When Sr2PdSe (R-3m) is calculated with PET-OMat-S (machine-learned potential), the bulk modulus is 35 GPa. We ran PET-OMat-S (machine-learned potential) on tetragonal Fe6Pt4NiPd (I4/mmm, no. 139) and found that its bulk modulus is 157 GPa. We ran PET-MAD-S 1.6 (machine-learned potential) on trigonal RbNaTeCl6 (P312, no. 149) and found that its bulk modulus is 12 GPa. When tetragonal Nb2Ni (I4/mcm, no. 140) is calculated with HSE06, the bulk modulus is 209 GPa. We ran SOGGA11 on Hf3Rh2Pt (P4/mmm) and found that its bulk modulus is 170 GPa. When MnPtCoNi5 (P4/mmm) is calculated with SevenNet-0 (machine-learned potential), the bulk modulus is 207 GPa. We ran PBEsol on monoclinic Lu4HfZrN6 (C2/m, no. 12) and found that its bulk modulus is 217 GPa. When Pb2HfTiSe6 (P-1) is calculated with PBEsol, the bulk modulus is 32 GPa. When cubic ScCu4Ga (F-43m, no. 216) is calculated with PET-OMat-S (machine-learned potential), the bulk modulus is 110 GPa. We ran PBEsol on hexagonal Ta3WN4 (P-6m2, no. 187) and found that its bulk modulus is 374 GPa. We ran MACE-MPA-0 (machine-learned potential) on triclinic ZnIn2S2Te2 (P1, no. 1) and found that its bulk modulus is 30 GPa. We ran HSE06 on cubic Mg6ZnGa (Pm-3, no. 200) and found that its bulk modulus is 42 GPa. We ran HSE06 on AlTlSb2 (I-42d) and found that its bulk modulus is 46 GPa. We ran PBEsol on orthorhombic Cu2CdPbS2Se2 (Fmm2, no. 42) and found that its bulk modulus is 63 GPa. We ran MACE-MPA-0 (machine-learned potential) on YBiO4 (P2/c) and found that its bulk modulus is 118 GPa. We ran SevenNet-0 (machine-learned potential) on kesterite BeCu2SnSe4 and found that its bulk modulus is 62 GPa. When tetragonal Hf2PdAg3 (P4mm, no. 99) is calculated with PET-OMAD-S (machine-learned potential), the bulk modulus is 136 GPa. We ran PBEsol on rhombohedral NbGaCl6 (R-3, no. 148) and found that its bulk modulus is 10 GPa. When trigonal PtIr2 (P-3m1, no. 164) is calculated with PET-OMAD-S (machine-learned potential), the bulk modulus is 318 GPa. We ran MACE-MPA-0 (machine-learned potential) on cubic La3RuSb (Pm-3m, no. 221) and found that its bulk modulus is 52 GPa. We ran PBEsol on orthorhombic CaMgAl (Imma, no. 74) and found that its bulk modulus is 43 GPa. We ran HSE06 on orthorhombic Ta4CuNi2 (Cmmm, no. 65) and found that its bulk modulus is 213 GPa. We ran PBEsol on Ti2Pd2InGa (P-6m2) and found that its bulk modulus is 147 GPa. When Nb4Mo (I4/m) is calculated with PBEsol, the bulk modulus is 198 GPa.